Calculated properties

Calculations on the reaction Mo(PhEt)(PhEt·H)* + H2 → Mo(PhEt·H)(H2)* + PhEt (with the co-reactant's H-H bond parted) on amorphous SiO2 with 4.1 OH per nm², carrying the product of O-H* + Mo(PhEt)2 → O-Mo(PhEt)(PhEt·H)* (1.45 nm² cell, gas at 10 Pa) with transition-state theory on ωB97M-V//r2SCAN+rVV10 (remark: not checked against measurements; a lower path may exist; one patch of a glass that a learned potential made; the precursor's own reaction is doubtful; the slab has a lower form; with estimated vibrations) yield a log10 of the rate constant of the reaction from the adsorbed state in s⁻¹ (250 °C) of -0.4.
Calculations on the reaction BuCCH → C6H10* (in which the surface's Si-N bond parts; BuCCH = 1-hexyne) on amorphous Si3N4 with 4.3 NH2 and 4.3 NH per nm² (1.16 nm² cell, gas at 10 Pa) with transition-state theory on HSE06-D3(BJ)//r2SCAN+rVV10 (remark: r2SCAN+rVV10 missed its lab check on sticking probabilities; its edge-sharing tetrahedra may be unusually reactive; one patch of a glass that a learned potential made; the slab has a lower form; with estimated vibrations) yield a log10 of the rate constant of the reaction from the adsorbed state in s⁻¹ (250 °C) of -9.4.